Computed values

Task: estimate the r²SCAN+rVV10 result for MgSn5O6 (space group P4mm) (-0.75% biaxial strain in the (001) plane) (remark: doubtful).
Answer: directionally averaged hole effective mass (harmonic mean) 1.182 m_e

Task: estimate the r2SCAN result for GeSiCSn (space group P3m1).
Answer: mean density of states in a window of roughly ±0.4 eV centred on EF 0.143 states/eV per atom